According to r²SCAN-D4//PBE0-D3(BJ), the gas-phase reaction Ti(MeCp)Br3 → Ti(MeCp)Br2 + Br has a bond-breaking enthalpy at 298 K of 312.2 kJ/mol.

According to GGA-PBEsol, wurtzite AlN alloyed with Y at 16.7% of the cation sites ((0001) film, equibiaxial strain +3%, one SQS realization (Al40Y8N48), single polarization domain) (remark: not checked against measurements) has a piezoelectric stress constant e33 of 2.53 C m⁻², a piezoelectric stress constant e31 of -0.60 C m⁻², a piezoelectric stress constant e15 of -0.19 C m⁻² and an effective piezoelectric stress coefficient e31,f of a clamped film of -1.89 C m⁻².

According to GGA-PBEsol, an oxygen substitutional in C [Fd-3m] (q = -2) (remark: from a small supercell, whose images affect the defect strongly) has an on-site IFC of O (softest axis) of 9.4 eV/Å², a middle eigenvalue of the on-site force-constant matrix of O of 27.0 eV/Å² and an on-site spring constant k_max of oxygen in the direction of greatest stiffness of 51.1 eV/Å².

According to CCSD(T)//ωB97X-D3(BJ), the dissociation of gaseous Ga(NCO) into Ga and NCO (remark: not checked against measurements) has a bond strength (BDE, 0 K) of 4.65 eV.